Computed values

Within r2SCAN, B2SeS (space group No. 160) is found to have a magnetic moment of 0.00 μ_B/atom.
BaAu2F4 (space group No. 123) was studied in r²SCAN+rVV10, where its magnetic moment equals 0.00 μ_B/atom.